First-principles data

| crystal | symmetry | case | method | result |
|---|---|---|---|---|
| magnesium germanium nitride | R-3m | -2% biaxial strain in the (0001) plane | DFT (PBEsol) | strain energy E$_s$ 13.83 meV atom⁻¹; average in-plane normal stress (+ tensile, − compressive) -12.20 GPa |
| BiSb$_5$Te$_6$ | P3m1 | +0.5% uniaxial strain along [11-20] | PET-OMAD-S+D3(BJ) (machine-learned potential) | strain energy E$_s$ 0.059 meV atom⁻¹; longitudinal stress in uniaxial tension (+) or compression (−) 0.135 GPa |
| ordered W$_{0.5}$Mo$_{0.5}$O$_3$ | Cmm2 | +1.5% uniaxial strain along [010] | SevenNet-l3i5 (machine-learned potential) | strain energy E$_s$ 1.190 meV atom⁻¹; longitudinal stress in uniaxial tension (+) or compression (−) 1.745 GPa |
| GaAlN2 | P3m1 | +1.5% biaxial strain in the (10-10) plane | RPBE | strain energy E$_s$ 5.594 meV atom⁻¹; average in-plane normal stress (+ tensile, − compressive) 5.282 GPa |
| α-beryllium sulphate | - | -1% uniaxial strain along [110] | MACE-MPA-0 (machine-learned potential) | strain energy E$_s$ 0.196 meV atom⁻¹; longitudinal stress in uniaxial tension (+) or compression (−) -0.501 GPa |
| Ga2Al2GeO8 | Cm | +1.6% biaxial strain in the (001) plane | DFT (PBE) | strain energy E$_s$ 5.314 meV atom⁻¹; average in-plane normal stress (+ tensile, − compressive) 5.171 GPa |
| Al$_5$InN$_4$As$_2$ | Cm | -1.2% uniaxial strain along [001] | PET-MAD-S 1.6 (machine-learned potential) | strain energy E$_s$ 0.972 meV atom⁻¹; longitudinal stress in uniaxial tension (+) or compression (−) -1.777 GPa |
| WPI | - | free-standing 2D crystal, -3% biaxial strain in its plane | MACE-MPA-0 (machine-learned potential) | strain energy E$_s$ 23.45 meV atom⁻¹; mean normal membrane stress (tension positive) -3.623 N/m |
| WMo$_2$Al intermetallic | Ama2 | -2.4% uniaxial strain along [001] | MACE-MPA-0 (machine-learned potential) | strain energy E$_s$ 8.575 meV atom⁻¹; longitudinal stress in uniaxial tension (+) or compression (−) -7.552 GPa |
| ordered Sn$_{1.5}$Ge$_{0.5}$C | I-4m2 | +1% uniaxial strain along [110] | PET-OMAD-S (machine-learned potential) | strain energy E$_s$ 0.610 meV atom⁻¹; longitudinal stress in uniaxial tension (+) or compression (−) 0.999 GPa |
| Cd5STe4 | R3m | +1.6% uniaxial strain along [11-20] | Stillinger-Weber (force field) | strain energy E$_s$ 1.505 meV atom⁻¹; longitudinal stress in uniaxial tension (+) or compression (−) 0.944 GPa |
| ordered In$_{0.5}$Ga$_{0.5}$P | P3m1 | +5.4% shear strain between [1-100] and [11-20] | DFT (r2SCAN) | strain energy E$_s$ 8.806 meV atom⁻¹; shear stress component 2.259 GPa |
| BaMgTe2O7 | Ama2 | +3% uniaxial strain along [100] | DFT (PBE) | strain energy E$_s$ 6.897 meV atom⁻¹; longitudinal stress in uniaxial tension (+) or compression (−) 5.100 GPa |
| LaYAl2O6 | I-42m | -1.5% biaxial strain in the (001) plane | SevenNet-0 (machine-learned potential) | strain energy E$_s$ 4.669 meV atom⁻¹; average in-plane normal stress (+ tensile, − compressive) -4.769 GPa |
| hieratite (potassium fluorosilicate) | - | +1.5% uniaxial strain along [111] | MACE-MPA-0 (machine-learned potential) | strain energy E$_s$ 0.249 meV atom⁻¹; longitudinal stress in uniaxial tension (+) or compression (−) 0.326 GPa |
| cubic perovskite STO | - | +2% biaxial strain in the (111) plane, other dimensions held | DFT (PBE) | strain energy E$_s$ 11.39 meV atom⁻¹; average in-plane normal stress (+ tensile, − compressive) 7.494 GPa |
| karrooite (magnesium dititanate) | - | +0.5% biaxial strain in the (001) plane | GFN1-xTB (tight binding) | strain energy E$_s$ 0.419 meV atom⁻¹; average in-plane normal stress (+ tensile, − compressive) 1.337 GPa |
| orthorhombic BTO | - | -0.5% biaxial strain in the (001) plane | DFT (PBE) | strain energy E$_s$ 0.752 meV atom⁻¹; average in-plane normal stress (+ tensile, − compressive) -1.542 GPa |
| InGa$_2$AsSb$_2$ | P3m1 | +2.25% shear strain between [0001] and [1-100] | MACE-MPA-0 (machine-learned potential) | strain energy E$_s$ 0.934 meV atom⁻¹; shear stress component 0.445 GPa |
| Ti$_4$CN$_3$ | P4/mmm | +2% uniaxial strain along [001] | PET-OMAD-S (machine-learned potential) | strain energy E$_s$ 5.732 meV atom⁻¹; longitudinal stress in uniaxial tension (+) or compression (−) 9.311 GPa |
| ferroelectric lithium tantalate | R3c | -1.2% biaxial strain in the (11-20) plane | DFT-LDA | strain energy E$_s$ 2.999 meV atom⁻¹; average in-plane normal stress (+ tensile, − compressive) -3.988 GPa |
| Sn2Si3 | Cm | -2% biaxial strain in the (001) plane | DFT (PBEsol) | strain energy E$_s$ 7.526 meV atom⁻¹; average in-plane normal stress (+ tensile, − compressive) -2.137 GPa |
| tetradymite-type Sb2SeTe2 | R-3m | -1% biaxial strain in the (0001) plane | SevenNet-l3i5+D3(BJ) (machine-learned potential) | strain energy E$_s$ 0.998 meV atom⁻¹; average in-plane normal stress (+ tensile, − compressive) -0.548 GPa |
| MnFe$_2$Ni$_9$ intermetallic | Cmmm | +1.6% biaxial strain in the (001) plane, other dimensions held | MACE-MPA-0 (machine-learned potential) | strain energy E$_s$ 7.723 meV atom⁻¹; average in-plane normal stress (+ tensile, − compressive) 6.576 GPa |